Calculated properties

| Formula | Symmetry | Case | Theory | Remark | Result |
|---|---|---|---|---|---|
| amorphous 5:1:3 indium-gallium-zinc oxide | - | O atom (bonded to 3 Zn; to 1 In and 3 Zn without the defect; 2.00 Å from the defect) at interstitial H (charge -1; as a hydroxyl; nearest metals Zn at 2.4 Å, Zn at 2.5 Å, In at 2.7 Å, In at 3.0 Å and Zn at 3.1 Å) | LAK on r2SCAN geometries | such values missed their lab check; a learned potential made the glass; it may ionize in a larger cell; metals trap two of the electrons, and in HSE06 such forms are almost never as stable as charge +1 | oxygen-17 quadrupolar coupling C_Q 3.63 MHz |
| α-aluminum oxide | #167 | pair made of a Ga-for-Al substitution and a Mg-for-Al substitution, charge state -1 | r2SCAN meta-GGA | such values missed their lab check, which had only other elements | defect-induced change in the 2p binding energy of one aluminum atom 2.7 Å from the center of the defect (initial-state model, relative to the perfect crystal) -0.58 eV; defect-induced change in the 2p binding energy of one aluminum atom 2.8 Å from the center of the defect (initial-state model, relative to the perfect crystal) -0.50 eV; average change in aluminum 2p binding energy from its perfect-crystal value for 2 atoms 3.6 Å from the defect center (initial-state approximation) -0.46 eV |
| trigonal La2O3 (lanthana) | #164 | A-type structure, uniaxial tension along [2-1-10], all other stress components relaxed | r2SCAN meta-GGA | - | d(La–O) of the most stretched bond at tensile strain ε = 0% 2.726 Å; d(La–O) of the most stretched bond at tensile strain ε = 1% 2.748 Å; d(La–O) of the most stretched bond at tensile strain ε = 2.5% 2.782 Å; d(La–O) of the most stretched bond at tensile strain ε = 5% 2.838 Å |
| CH3CH2I* → C2H5* + I* on Ru(0001) precovered with 1.3 dmpd nm⁻² | - | 1.59 nm² cell, dmpd: 2,4-dimethylpentadienyl | RPBE//rev-vdW-DF2 | further bonds break past the saddle | forward activation barrier from the adsorbed reactant 0.24 eV; reverse reaction barrier with respect to separately adsorbed products 1.47 eV |
| Li-Al co-doped wurtzite ZnO with 8.33% Li and 8.33% Al on the cation sites | - | zero stress, single Zn40Li4Al4O48 SQS, homogeneous polarization switching via the nonpolar h-BN-like phase | DFT-LDA | not checked against measurements | ferroelectric switching energy barrier 75.2 meV per formula unit; ΔE between final and initial polarization states, E_final − E_initial, with dopants kept on their original sites -0.2 meV per formula unit; spontaneous polarization P_s (half the switched charge along c) 87.8 μC cm⁻² |
| O adatom on acetylacetonate-covered Mo(110) (2.3 ligands nm⁻²) | - | 1.75 nm² cell, acac: acetylacetonate | optB88-vdW//rev-vdW-DF2 | the same calculation in rev-vdW-DF2 missed its lab check on clean surfaces; the layer has a lower arrangement that the search missed | energy of formation from H2O(g) and H2(g) -1.75 eV |
| a-InGaZnO4 obtained at a quenching rate of 270 K ps⁻¹ | - | O atom (of those within 4 Å) whose 1s level changes most at an O vacancy holding one H (charge -1; with two electrons trapped on metals) | HSE06 on r2SCAN geometries | such values missed their lab check; a learned potential made the glass; most sites may ionize in a larger cell; some sites aren't minima in HSE06; some sites include a lasting rearrangement of the glass; most sites are probably less stable than at charge +1 | 26-site mean of the magnitude of C_Q = eQV_zz/h for O-17 4.20 MHz; min abs(C_Q) of ¹⁷O over 26 sites 2.19 MHz; ¹⁷O C_Q magnitude (max of 26 sites) 6.23 MHz; site-to-site variation in the absolute ¹⁷O quadrupole coupling constant C_Q (1σ, 26 sites) 1.12 MHz; mean absolute nuclear quadrupole coupling constant C_Q of oxygen-17 across the 3 sites bonded to 1 gallium and 2 zinc neighbours 4.83 MHz; mean absolute nuclear quadrupole coupling constant C_Q of oxygen-17 across the 4 sites bonded to 1 indium and 2 gallium neighbours 4.44 MHz |
| Ni on Si's site near the interface of pseudomorphic Si0.75Ge0.25 on Si(001) | - | 1.9 Å into Si from interface 1, 4-fold Si-coordinated site | HSE06 hybrid DFT | one site in one model; this method missed its lab check | isotropic Ni-61 hyperfine coupling constant of the atom with the largest spin density, charge state -1 33.2 MHz |
| CHCHCC(O)CH2CH2CC/Ir(100) adsorption system | - | - | r2SCAN+rVV10//rev-vdW-DF2 | the same calculation in rev-vdW-DF2 missed its lab check | ΔE_form with CH4, H2O and H2 gases as the energy reference 6.95 eV |
| m-hafnia | - | pair made of a Ti-for-Hf substitution and interstitial N, charge 0, spin 1/2, about C1 symmetry, nucleus: Ti with 7 O at 1.94 to 2.54 Å and 1 N at 2.04 Å, part of the defect, 2.04 Å from the atom with the most spin | PBEsol on HSE06 geometries | transition-metal guests' couplings missed their lab check; this charge is never the stable one; the orbital term is left out, and may be large | dipolar hyperfine constant T for ⁴⁷Ti (A∥ = a_iso + 2T) -0.29 MHz |
| bare, siloxane-bridged (0001) surface of α-quartz SiO2 | - | reaction WF6 → WF5* + F* (dissociative adsorption), 1.44 nm² surface cell | r2SCAN+rVV10 | one edge is a state of the slab's back | highest occupied orbital energy E_HOMO of the unreacted slab (vacuum level at zero) -8.78 eV; E_LUMO of the slab vs. vacuum (before the step) -2.26 eV |
| HfSiO4 | I41/amd | P on Si's site next to Ti on Hf's site, charge -3, spin 1, about C1 symmetry, nucleus: O with 1 Si at 1.61 Å, 1 Hf at 2.06 Å and 1 Ti at 2.24 Å, 2.24 Å from the atom with the most spin | HSE06 hybrid DFT | - | ¹⁷O Fermi contact term -3.08 MHz; electron–nuclear dipolar coupling constant T for ¹⁷O (A∥ = A_iso + 2T) -0.83 MHz; ¹⁷O quadrupole coupling constant -3.53 MHz; asymmetry parameter η 0.18; ∫(ρ↑ − ρ↓) dV over the atom's Voronoi cell 0.023 electrons; spin-up minus spin-down s occupation in the atom's PAW sphere 0.001 electrons |